Within DFT (r2SCAN), an O atom (bonded to 1 In, 1 Ga and 1 Zn; 3.11 Å from the defect) at interstitial H (charge -1; as H on metal; nearest metals Zn at 1.6 Å, Zn at 1.7 Å, Ga at 3.0 Å, Ga at 3.1 Å and Zn at 3.6 Å) in amorphous oxide with a metal composition of In:Ga:Zn = 1:1:4 (remark: not checked against measurements; a learned potential made the glass; usually not the lowest form at this charge; without the cell's charged background, about 0.2 eV higher per unit of positive charge; with the core hole its sign may differ) is found to have an initial-state contribution to the O 1s binding energy shift from the average over O atoms in the defect-free film of 0.26 eV and an initial-state O 1s core-level binding energy shift relative to the same atom in the defect-free structure of -0.08 eV.
Within DFT (r2SCAN), an O atom (bonded to 2 In and 1 Ga; 3.71 Å from the defect) at an O vacancy (charge 0; the missing O was bonded to 2 In and 1 Ga; nearest metals In at 1.6 Å, Ga at 1.7 Å, In at 2.2 Å, In at 3.1 Å and Zn at 3.5 Å) in amorphous In-Ga-Zn oxide (In:Ga:Zn = 3:1:1) (remark: not checked against measurements; a learned potential made the glass; with the core hole its sign may differ) is found to have an initial-state contribution to the O 1s binding energy shift from the average over O atoms in the defect-free film of 0.21 eV and an initial-state O 1s core-level binding energy shift relative to the same atom in the defect-free structure of 0.06 eV.
An O atom (bonded to 2 In and 1 Zn; 1.98 Å from the defect) at interstitial H (charge +1; as a hydroxyl; nearest metals Zn at 2.4 Å, Zn at 2.5 Å, Zn at 2.5 Å, In at 2.6 Å and In at 3.0 Å) in amorphous In-Ga-Zn oxide (In:Ga:Zn = 2:1:2) was studied in DFT (r2SCAN) (remark: not checked against measurements; a learned potential made the glass; includes a lasting rearrangement of the glass; without the cell's charged background, about 0.2 eV higher per unit of positive charge; with the core hole its sign may differ), where its initial-state contribution to the O 1s binding energy shift from the average over O atoms in the defect-free film equals -0.63 eV and its initial-state O 1s core-level binding energy shift relative to the same atom in the defect-free structure equals 0.10 eV.
Within DFT (r2SCAN), an O atom (bonded to 3 Ga; 2.61 Å from the defect) at interstitial H (charge -1; as H on metal; nearest metals Ga at 1.6 Å, Ga at 1.7 Å, Ga at 2.8 Å, Ga at 3.0 Å and Ga at 3.1 Å) in a-GaZnO (Ga:Zn = 5:1) (remark: not checked against measurements; a learned potential made the glass; usually not the lowest form at this charge; without the cell's charged background, about 0.2 eV higher per unit of positive charge; with the core hole its sign may differ) is found to have an initial-state contribution to the O 1s binding energy shift from the average over O atoms in the defect-free film of -0.06 eV and an initial-state O 1s core-level binding energy shift relative to the same atom in the defect-free structure of -0.25 eV.
Within DFT (r2SCAN), an O vacancy holding one H (charge +1) in a-GaZnO (Ga:Zn = 1:5) (remark: not checked against measurements; a learned potential made the glass; without the cell's charged background, about 0.2 eV higher per unit of positive charge; with the core hole its sign may differ; some sites include a lasting rearrangement of the glass) is found to have an initial-state O 1s core-level shift (CLS) in binding energy versus the same atoms in the pristine host, averaged first over O within a 4 Å radius of the defect and then over 22 defect sites of 0.10 eV, an initial-state O 1s BE shift (avg. over O within 4 Å of the defect vs. same atoms without it, min. of 22 sites) of -0.20 eV and an initial-state O 1s core-electron binding energy shift (ΔCEBE) from the same atoms in the defect-free host, averaged over O within 4 Å of the defect, maximum of 22 sites sampled of 0.28 eV.
Within DFT (r2SCAN), an O atom (bonded to 1 Ga and 2 Zn; to 1 Ga and 3 Zn without the defect; 2.63 Å from the defect) at an O vacancy holding two H (charge +2; as one H on metal and a hydroxyl; the missing O was bonded to 1 Ga and 3 Zn; nearest metals Zn at 1.8 Å, Zn at 1.9 Å, Ga at 2.2 Å, Zn at 2.9 Å and Ga at 3.3 Å) in amorphous In-Ga-Zn oxide (In:Ga:Zn = 1:3:2) (remark: not checked against measurements; a learned potential made the glass; without the cell's charged background, about 0.2 eV higher per unit of positive charge; with the core hole its sign may differ) is found to have an initial-state contribution to the O 1s binding energy shift from the average over O atoms in the defect-free film of 0.42 eV and an initial-state O 1s core-level binding energy shift relative to the same atom in the defect-free structure of 0.17 eV.
Within DFT (r2SCAN), an O atom (bonded to 2 In and 2 Zn; 3.08 Å from the defect) at an O vacancy holding one H (charge -1; as H on metal; the missing O was bonded to 2 In, 1 Ga and 1 Zn; nearest metals In at 1.7 Å, Ga at 2.0 Å, In at 2.4 Å, Zn at 2.7 Å and Zn at 3.4 Å) in reduced-density amorphous InGaZnO₄ (ρ = 4.75 g cm⁻³) (remark: not checked against measurements; a learned potential made the glass; it may ionize in a larger cell; metals trap two of the electrons, and in HSE06 such forms are almost never as stable as charge +1; without the cell's charged background, about 0.2 eV higher per unit of positive charge; with the core hole its sign may differ) is found to have an initial-state contribution to the O 1s binding energy shift from the average over O atoms in the defect-free film of 0.38 eV and an initial-state O 1s core-level binding energy shift relative to the same atom in the defect-free structure of 0.20 eV.
An O atom (of a hydroxyl; neighbours Zn at 1.99 Å (which has 4 O), Zn at 2.01 Å (4 O), Zn at 2.04 Å (4 O); H at 1.028 Å; 1.03 Å from the defect) at interstitial H (charge -1; as a hydroxyl; nearest metals Zn at 2.2 Å, Zn at 2.3 Å, Zn at 2.4 Å, Zn at 2.5 Å and Zn at 2.8 Å) in amorphous Ga-Zn oxide (Ga:Zn = 1:1) was studied in DFT (r2SCAN) (remark: not checked against measurements; a learned potential made the glass; metals trap two of the electrons; includes a lasting rearrangement of the glass; without the cell's charged background, about 0.2 eV higher per unit of positive charge; with the core hole its sign may differ), where its initial-state contribution to the O 1s binding energy shift from the average over O atoms in the defect-free film equals 0.99 eV and its initial-state O 1s core-level binding energy shift relative to the same atom in the defect-free structure equals 0.57 eV.
Within DFT (r2SCAN), an O atom (bonded to 4 Zn; 3.94 Å from the defect) at an O vacancy (charge +2; the missing O was bonded to 4 Zn; nearest metals Zn at 1.7 Å, Zn at 2.4 Å, Zn at 2.7 Å, Zn at 2.9 Å and In at 3.1 Å) in a-InZnO (In:Zn = 1:5) (remark: not checked against measurements; a learned potential made the glass; includes a lasting rearrangement of the glass; without the cell's charged background, about 0.2 eV higher per unit of positive charge; with the core hole its sign may differ) is found to have an initial-state contribution to the O 1s binding energy shift from the average over O atoms in the defect-free film of -0.04 eV and an initial-state O 1s core-level binding energy shift relative to the same atom in the defect-free structure of -0.12 eV.
Within DFT (r2SCAN), an O atom (bonded to 2 In and 1 Ga; to 3 In and 1 Ga without the defect; 1.81 Å from the defect) at interstitial H (charge -1; as a hydroxyl; nearest metals In at 2.4 Å, In at 2.5 Å, In at 2.5 Å, In at 2.9 Å and Ga at 3.2 Å) in a-InGaO (In:Ga = 2:1) (remark: not checked against measurements; a learned potential made the glass; it may ionize in a larger cell; metals trap two of the electrons, and in HSE06 such forms are almost never as stable as charge +1; includes a lasting rearrangement of the glass; without the cell's charged background, about 0.2 eV higher per unit of positive charge; with the core hole its sign may differ) is found to have an initial-state contribution to the O 1s binding energy shift from the average over O atoms in the defect-free film of -0.09 eV and an initial-state O 1s core-level binding energy shift relative to the same atom in the defect-free structure of -0.39 eV.
Within DFT (r2SCAN), an O atom (bonded to 3 In and 1 Ga; 3.40 Å from the defect) at an O vacancy with one H 3.4 Å away (charge -1; as H on metal; the missing O was bonded to 1 In, 1 Ga and 2 Zn; the metals nearest to the vacant site are In at 1.4 Å, In at 2.1 Å, In at 2.1 Å, Zn at 3.0 Å and Ga at 3.4 Å) in amorphous oxide with a metal composition of In:Ga:Zn = 4:2:3 (remark: not checked against measurements; a learned potential made the glass; metals trap two of the electrons, and in HSE06 such forms are almost never as stable as charge +1; without the cell's charged background, about 0.2 eV higher per unit of positive charge; with the core hole its sign may differ) is found to have an initial-state contribution to the O 1s binding energy shift from the average over O atoms in the defect-free film of 0.27 eV and an initial-state O 1s core-level binding energy shift relative to the same atom in the defect-free structure of -0.13 eV.
Within DFT (r2SCAN), an O atom (bonded to 2 In, 1 Ga and 1 Zn; to 1 In, 1 Ga and 1 Zn without the defect; 3.47 Å from the defect) at interstitial H (charge +1; as a hydroxyl; nearest metals In at 2.5 Å, Zn at 2.5 Å, Zn at 2.8 Å, In at 2.9 Å and In at 3.0 Å) in amorphous oxide with a metal composition of In:Ga:Zn = 3:2:1 (remark: not checked against measurements; a learned potential made the glass; without the cell's charged background, about 0.2 eV higher per unit of positive charge; with the core hole its sign may differ) is found to have an initial-state contribution to the O 1s binding energy shift from the average over O atoms in the defect-free film of 0.73 eV and an initial-state O 1s core-level binding energy shift relative to the same atom in the defect-free structure of 0.34 eV.
An O atom (bonded to 1 In and 2 Zn; 3.67 Å from the defect) at an O vacancy with one H 2.2 Å away (charge -1; as H on metal; the missing O was bonded to 2 In and 1 Zn; the metals nearest to the vacant site are Zn at 1.7 Å, In at 1.7 Å, In at 1.9 Å, Zn at 3.1 Å and Zn at 3.5 Å) in a-InZnO (In:Zn = 1:1) was studied in DFT (r2SCAN) (remark: not checked against measurements; a learned potential made the glass; it may ionize in a larger cell; metals trap two of the electrons, and in HSE06 such forms are almost never as stable as charge +1; without the cell's charged background, about 0.2 eV higher per unit of positive charge; with the core hole its sign may differ), where its initial-state contribution to the O 1s binding energy shift from the average over O atoms in the defect-free film equals -0.91 eV and its initial-state O 1s core-level binding energy shift relative to the same atom in the defect-free structure equals -0.01 eV.
Within DFT (r2SCAN), an O atom (bonded to 2 In, 1 Ga and 1 Zn; 2.78 Å from the defect) at an O vacancy (charge +2; the missing O was bonded to 2 In and 1 Zn; nearest metals In at 2.3 Å, In at 2.5 Å, Zn at 2.8 Å, Ga at 2.9 Å and Ga at 3.0 Å) in amorphous oxide with a metal composition of In:Ga:Zn = 2:1:3 (remark: not checked against measurements; a learned potential made the glass; without the cell's charged background, about 0.2 eV higher per unit of positive charge; with the core hole its sign may differ) is found to have an initial-state contribution to the O 1s binding energy shift from the average over O atoms in the defect-free film of 0.83 eV and an initial-state O 1s core-level binding energy shift relative to the same atom in the defect-free structure of 0.23 eV.
Within DFT (r2SCAN), an O atom (bonded to 1 In and 3 Zn; to 2 In and 2 Zn without the defect; 3.69 Å from the defect) at interstitial H (charge -1; as a hydroxyl; nearest metals Zn at 2.7 Å, In at 2.7 Å, Zn at 2.8 Å, Zn at 3.1 Å and Zn at 3.1 Å) in a-InZnO (In:Zn = 1:2) (remark: not checked against measurements; a learned potential made the glass; it may ionize in a larger cell; metals trap two of the electrons, and in HSE06 such forms are almost never as stable as charge +1; includes a lasting rearrangement of the glass; without the cell's charged background, about 0.2 eV higher per unit of positive charge; with the core hole its sign may differ) is found to have an initial-state contribution to the O 1s binding energy shift from the average over O atoms in the defect-free film of -0.47 eV and an initial-state O 1s core-level binding energy shift relative to the same atom in the defect-free structure of -0.62 eV.
Within DFT (r2SCAN), an O atom (bonded to 3 In and 1 Zn; 2.56 Å from the defect) at an O vacancy with one H 2.7 Å away (charge -1; as H on metal; the missing O was bonded to 3 In and 1 Zn; the metals nearest to the vacant site are In at 1.5 Å, In at 2.1 Å, Zn at 2.2 Å, In at 2.4 Å and In at 3.7 Å) in a-InZnO (In:Zn = 2:1) (remark: not checked against measurements; a learned potential made the glass; it may ionize in a larger cell; metals trap two of the electrons, and in HSE06 such forms are almost never as stable as charge +1; without the cell's charged background, about 0.2 eV higher per unit of positive charge; with the core hole its sign may differ) is found to have an initial-state contribution to the O 1s binding energy shift from the average over O atoms in the defect-free film of 0.02 eV and an initial-state O 1s core-level binding energy shift relative to the same atom in the defect-free structure of -0.14 eV.
An O atom (neighbours Ga at 1.88 Å (which has 6 O), In at 2.20 Å (5 O), In at 2.25 Å (6 O), In at 2.26 Å (6 O); 2.52 Å from the defect) at interstitial H (charge -1; as H on metal; nearest metals In at 1.8 Å, In at 1.9 Å, In at 3.0 Å, In at 3.1 Å and In at 3.1 Å) in amorphous In-Ga oxide (In:Ga = 3:1) was studied in DFT (r2SCAN) (remark: not checked against measurements; a learned potential made the glass; usually not the lowest form at this charge; without the cell's charged background, about 0.2 eV higher per unit of positive charge; with the core hole its sign may differ), where its initial-state contribution to the O 1s binding energy shift from the average over O atoms in the defect-free film equals -0.50 eV and its initial-state O 1s core-level binding energy shift relative to the same atom in the defect-free structure equals -0.93 eV.
An O atom (bonded to 1 In and 3 Ga; 3.46 Å from the defect) at an O vacancy (charge 0; the missing O was bonded to 2 In and 2 Ga; nearest metals Ga at 1.0 Å, Ga at 2.2 Å, In at 2.2 Å, In at 2.8 Å and Ga at 3.2 Å) in a-InGaO (In:Ga = 1:5) was studied in DFT (r2SCAN) (remark: not checked against measurements; a learned potential made the glass; with the core hole its sign may differ), where its initial-state contribution to the O 1s binding energy shift from the average over O atoms in the defect-free film equals 0.79 eV and its initial-state O 1s core-level binding energy shift relative to the same atom in the defect-free structure equals -0.02 eV.
An O atom (bonded to 2 In and 2 Zn; 3.57 Å from the defect) at an O vacancy (charge +2; the missing O was bonded to 3 In and 1 Ga; nearest metals In at 2.2 Å, In at 2.3 Å, Ga at 2.4 Å, In at 2.5 Å and In at 3.3 Å) in amorphous oxide with a metal composition of In:Ga:Zn = 2:1:1 was studied in DFT (r2SCAN) (remark: not checked against measurements; a learned potential made the glass; without the cell's charged background, about 0.2 eV higher per unit of positive charge; with the core hole its sign may differ), where its initial-state contribution to the O 1s binding energy shift from the average over O atoms in the defect-free film equals 0.34 eV and its initial-state O 1s core-level binding energy shift relative to the same atom in the defect-free structure equals 0.17 eV.
An O atom (bonded to 2 Ga and 1 Zn; 2.65 Å from the defect) at an O vacancy (charge 0; the missing O was bonded to 2 Ga and 2 Zn; nearest metals Ga at 1.3 Å, Zn at 1.8 Å, Zn at 2.0 Å, Ga at 2.4 Å and Ga at 3.2 Å) in amorphous oxide with a metal composition of In:Ga:Zn = 1:2:1 was studied in DFT (r2SCAN) (remark: not checked against measurements; a learned potential made the glass; includes a lasting rearrangement of the glass; with the core hole its sign may differ), where its initial-state contribution to the O 1s binding energy shift from the average over O atoms in the defect-free film equals 0.10 eV and its initial-state O 1s core-level binding energy shift relative to the same atom in the defect-free structure equals -0.01 eV.
An O atom (bonded to 4 In; 2.62 Å from the defect) at an O vacancy holding two H (charge 0; as two H on metals; the missing O was bonded to 2 In and 1 Zn; nearest metals Zn at 1.9 Å, In at 2.2 Å, In at 2.4 Å, Zn at 3.2 Å and In at 3.4 Å) in a-InZnO (In:Zn = 5:1) was studied in DFT (r2SCAN) (remark: not checked against measurements; a learned potential made the glass; the structure isn't a minimum in HSE06; with the core hole its sign may differ), where its initial-state contribution to the O 1s binding energy shift from the average over O atoms in the defect-free film equals -0.27 eV and its initial-state O 1s core-level binding energy shift relative to the same atom in the defect-free structure equals -0.41 eV.
Within DFT (r2SCAN), an O atom (bonded to 4 In; 3.35 Å from the defect) at interstitial H (charge -1; as H on metal; nearest metals Zn at 1.7 Å, In at 1.9 Å, In at 2.7 Å, In at 3.3 Å and Ga at 3.3 Å) in amorphous oxide with a metal composition of In:Ga:Zn = 5:1:3 (remark: not checked against measurements; a learned potential made the glass; usually not the lowest form at this charge; without the cell's charged background, about 0.2 eV higher per unit of positive charge; with the core hole its sign may differ) is found to have an initial-state contribution to the O 1s binding energy shift from the average over O atoms in the defect-free film of 0.14 eV and an initial-state O 1s core-level binding energy shift relative to the same atom in the defect-free structure of -0.16 eV.
An O atom (bonded to 4 In; 3.83 Å from the defect) at an O vacancy holding one H (charge -1; as H on metal; the missing O was bonded to 4 In; nearest metals In at 1.7 Å, In at 1.9 Å, In at 2.6 Å, In at 2.6 Å and In at 4.0 Å) in amorphous oxide with a metal composition of In:Ga:Zn = 10:1:1 was studied in DFT (r2SCAN) (remark: not checked against measurements; a learned potential made the glass; it may ionize in a larger cell; metals trap two of the electrons, and in HSE06 such forms are almost never as stable as charge +1; without the cell's charged background, about 0.2 eV higher per unit of positive charge; with the core hole its sign may differ), where its initial-state contribution to the O 1s binding energy shift from the average over O atoms in the defect-free film equals 0.34 eV and its initial-state O 1s core-level binding energy shift relative to the same atom in the defect-free structure equals 0.13 eV.
Within DFT (r2SCAN), an O atom (bonded to 1 In, 1 Ga and 2 Zn; 2.47 Å from the defect) at interstitial H (charge -1; as H on metal; nearest metals In at 1.9 Å, In at 2.0 Å, Zn at 2.3 Å, Zn at 2.8 Å and In at 3.2 Å) in amorphous oxide with a metal composition of In:Ga:Zn = 3:1:2 (remark: not checked against measurements; a learned potential made the glass; usually not the lowest form at this charge; without the cell's charged background, about 0.2 eV higher per unit of positive charge; with the core hole its sign may differ) is found to have an initial-state contribution to the O 1s binding energy shift from the average over O atoms in the defect-free film of 0.26 eV and an initial-state O 1s core-level binding energy shift relative to the same atom in the defect-free structure of -0.19 eV.
Within DFT (r2SCAN), an O atom (bonded to 3 Ga; 2.82 Å from the defect) at an O vacancy (charge +2; the missing O was bonded to 1 In and 3 Ga; nearest metals Ga at 2.1 Å, Ga at 2.2 Å, Ga at 2.3 Å, In at 2.5 Å and Ga at 3.1 Å) in amorphous In-Ga-Zn oxide (In:Ga:Zn = 1:4:1) (remark: not checked against measurements; a learned potential made the glass; includes a lasting rearrangement of the glass; without the cell's charged background, about 0.2 eV higher per unit of positive charge; with the core hole its sign may differ) is found to have an initial-state contribution to the O 1s binding energy shift from the average over O atoms in the defect-free film of 0.46 eV and an initial-state O 1s core-level binding energy shift relative to the same atom in the defect-free structure of 0.12 eV.
An O atom (bonded to 3 In and 1 Zn; 2.65 Å from the defect) at an O vacancy holding two H (charge 0; as two H on metals; the missing O was bonded to 3 In; nearest metals In at 2.1 Å, In at 2.2 Å, In at 2.2 Å, In at 3.0 Å and In at 3.4 Å) in amorphous oxide with a metal composition of In:Ga:Zn = 4:1:1 was studied in DFT (r2SCAN) (remark: not checked against measurements; a learned potential made the glass; with the core hole its sign may differ), where its initial-state contribution to the O 1s binding energy shift from the average over O atoms in the defect-free film equals 0.62 eV and its initial-state O 1s core-level binding energy shift relative to the same atom in the defect-free structure equals 0.21 eV.
An O atom (bonded to 1 In and 3 Zn; 3.77 Å from the defect) at two interstitial H from a split H2 (charge 0; as one H on metal and a hydroxyl; the metals nearest to either H are Zn at 1.6 Å, Zn at 1.7 Å, Zn at 2.5 Å, Zn at 2.5 Å and In at 2.7 Å) in a-InZnO (In:Zn = 1:3) was studied in DFT (r2SCAN) (remark: not checked against measurements; a learned potential made the glass; includes a lasting rearrangement of the glass; with the core hole its sign may differ), where its initial-state contribution to the O 1s binding energy shift from the average over O atoms in the defect-free film equals -0.08 eV and its initial-state O 1s core-level binding energy shift relative to the same atom in the defect-free structure equals -0.07 eV.
An O atom (bonded to 3 Ga; 3.03 Å from the defect) at an O vacancy holding one H (charge +1; as H on metal; the missing O was bonded to 2 Ga and 1 Zn; nearest metals Ga at 1.7 Å, Zn at 3.0 Å, Ga at 3.0 Å, Ga at 3.2 Å and Ga at 3.5 Å) in a-GaZnO (Ga:Zn = 2:1) was studied in DFT (r2SCAN) (remark: not checked against measurements; a learned potential made the glass; includes a lasting rearrangement of the glass; without the cell's charged background, about 0.2 eV higher per unit of positive charge; with the core hole its sign may differ), where its initial-state contribution to the O 1s binding energy shift from the average over O atoms in the defect-free film equals -0.14 eV and its initial-state O 1s core-level binding energy shift relative to the same atom in the defect-free structure equals -0.12 eV.
Within DFT (r2SCAN), an O atom (bonded to 1 In and 3 Ga; to 3 Ga without the defect; 2.55 Å from the defect) at an O vacancy (charge 0; the missing O was bonded to 1 In and 2 Ga; nearest metals Ga at 1.6 Å, In at 1.7 Å, Ga at 1.9 Å, Ga at 3.0 Å and Ga at 3.4 Å) in a-InGaO (In:Ga = 1:2) (remark: not checked against measurements; a learned potential made the glass; with the core hole its sign may differ) is found to have an initial-state contribution to the O 1s binding energy shift from the average over O atoms in the defect-free film of 1.26 eV and an initial-state O 1s core-level binding energy shift relative to the same atom in the defect-free structure of 0.51 eV.
An O atom (bonded to 2 In and 1 Ga; to 1 In, 1 Ga and 1 Zn without the defect; 3.98 Å from the defect) at an O vacancy (charge +2; the missing O was bonded to 2 In and 2 Zn; nearest metals Zn at 2.3 Å, In at 2.3 Å, In at 2.4 Å, Zn at 2.9 Å and Zn at 3.2 Å) in amorphous oxide with a metal composition of In:Ga:Zn = 1:1:2 was studied in DFT (r2SCAN) (remark: not checked against measurements; a learned potential made the glass; includes a lasting rearrangement of the glass; without the cell's charged background, about 0.2 eV higher per unit of positive charge; with the core hole its sign may differ), where its initial-state contribution to the O 1s binding energy shift from the average over O atoms in the defect-free film equals -0.35 eV and its initial-state O 1s core-level binding energy shift relative to the same atom in the defect-free structure equals -0.08 eV.
An O atom (bonded to 3 In and 1 Zn; 3.57 Å from the defect) at an O vacancy holding one H (charge +1; as H on metal; the missing O was bonded to 3 In and 1 Ga; nearest metals Ga at 1.7 Å, In at 2.4 Å, In at 2.4 Å, In at 2.8 Å and Zn at 3.5 Å) in amorphous oxide with a metal composition of In:Ga:Zn = 5:1:6 was studied in DFT (r2SCAN) (remark: not checked against measurements; a learned potential made the glass; without the cell's charged background, about 0.2 eV higher per unit of positive charge; with the core hole its sign may differ), where its initial-state contribution to the O 1s binding energy shift from the average over O atoms in the defect-free film equals 0.33 eV and its initial-state O 1s core-level binding energy shift relative to the same atom in the defect-free structure equals 0.03 eV.
Within DFT (r2SCAN), an O atom (bonded to 2 In and 1 Ga; 3.25 Å from the defect) at interstitial H (charge +1; as a hydroxyl; nearest metals Ga at 2.5 Å, In at 2.6 Å, In at 2.9 Å, Ga at 3.1 Å and Ga at 3.2 Å) in amorphous In-Ga oxide (In:Ga = 1:1) (remark: not checked against measurements; a learned potential made the glass; without the cell's charged background, about 0.2 eV higher per unit of positive charge; with the core hole its sign may differ) is found to have an initial-state contribution to the O 1s binding energy shift from the average over O atoms in the defect-free film of 0.29 eV and an initial-state O 1s core-level binding energy shift relative to the same atom in the defect-free structure of 0.01 eV.